{"formula": "tetragonal tungsten silicide", "case": "(103) surface plane", "xc": "DFT-r2SCAN", "E_surf [J/m^2]": 2.57}
{"formula": "orthorhombic yttrium nickelate perovskite", "case": "(121) surface plane", "xc": "DFT-r2SCAN", "E_surf [J/m^2]": 1.45}
{"formula": "silicon(IV) oxide (SiO2)", "sg": "Cmc2_1, #36", "case": "(310) surface plane", "xc": "r2SCAN+rVV10", "E_surf [J/m^2]": 1.68, "experimental value": "SiO2 (amorphous, fused silica): mean surface energy = 0.3 J/m² (approximate, solid-vapour)"}
{"formula": "Cs8FN9O5Se", "sg": "P1, #1", "case": "(-111) surface plane", "xc": "r2SCAN+rVV10", "remark": "perhaps lowered by a distortion", "E_surf [J/m^2]": 0.26}
{"formula": "antimony dioxide (SbO2)", "sg": "C2, #5", "case": "(101) surface plane", "xc": "DFT-r2SCAN", "E_surf [J/m^2]": 0.55}
{"formula": "Co6Er2Fe6P7", "sg": "P-6, #174", "case": "(20-21) surface plane", "xc": "DFT-r2SCAN", "E_surf [J/m^2]": 1.97}
{"formula": "B2HoRu", "sg": "Pnma, #62", "case": "(112) surface plane", "xc": "DFT-r2SCAN", "E_surf [J/m^2]": 2.19}
{"formula": "BaO6SrZr2", "sg": "Cmmm, #65", "case": "(010) surface plane", "xc": "DFT-r2SCAN", "E_surf [J/m^2]": 1.41}
{"formula": "BaGeIrO6", "sg": "P-31c", "case": "(10-12) surface", "xc": "DFT-r2SCAN", "E_surf [J/m^2]": 0.65}
{"formula": "NaOH·H2O", "sg": "C2/m, #12", "case": "(001) surface plane", "xc": "r2SCAN+rVV10", "remark": "perhaps lowered by a distortion", "E_surf [J/m^2]": 0.29}
{"formula": "KIn3", "sg": "I-4m2", "case": "(112) surface", "xc": "DFT-r2SCAN", "E_surf [J/m^2]": 0.40}
{"formula": "L1₁-ordered CuPt", "case": "(01-15) surface plane", "xc": "DFT-r2SCAN", "E_surf [J/m^2]": 1.96}
{"formula": "AlBe2CuFe2", "sg": "P4/mmm, #123", "case": "(101) surface plane", "xc": "DFT-r2SCAN", "E_surf [J/m^2]": 2.07}
{"formula": "BaLu2S4", "sg": "Pnma, #62", "case": "(001) surface plane", "xc": "DFT-r2SCAN", "E_surf [J/m^2]": 0.73}
{"formula": "Cs3IO3Te", "sg": "P3, #143", "case": "(11-20) surface plane", "xc": "DFT-r2SCAN", "E_surf [J/m^2]": 0.12}
{"formula": "AlIr2Mn2", "sg": "I4/mmm, #139", "case": "(001) surface plane", "xc": "DFT-r2SCAN", "E_surf [J/m^2]": 1.34}
{"formula": "AlCrInMnTi4", "sg": "Pmm2, #25", "case": "(001) surface plane", "xc": "DFT-r2SCAN", "E_surf [J/m^2]": 1.81}
{"formula": "Br4CoCs2", "sg": "Pnma, #62", "case": "(001) surface plane", "xc": "r2SCAN+rVV10", "E_surf [J/m^2]": 0.16}
{"formula": "YTi4Mn2", "sg": "I4/mmm", "case": "(110) surface", "xc": "DFT-r2SCAN", "E_surf [J/m^2]": 1.52}
{"formula": "B6Be2Nb3Ti", "sg": "P6/mmm, #191", "case": "(0001) surface plane", "xc": "DFT-r2SCAN", "E_surf [J/m^2]": 3.72}
{"formula": "Fe6GaIn3MnO18Ti", "sg": "Pnn2, #34", "case": "(031) surface plane", "xc": "r2SCAN+U", "E_surf [J/m^2]": 1.09}
{"formula": "Cs4TeS", "sg": "P4/mmm", "case": "(100) surface", "xc": "DFT-r2SCAN", "E_surf [J/m^2]": 0.17}
{"formula": "Ge2MnMoSm", "sg": "P4/nmm, #129", "case": "(104) surface plane", "xc": "DFT-r2SCAN", "E_surf [J/m^2]": 1.29}
{"formula": "elemental sulfur (S)", "sg": "Pnnm, #58", "case": "(012) surface plane", "xc": "r2SCAN+rVV10", "E_surf [J/m^2]": 0.14}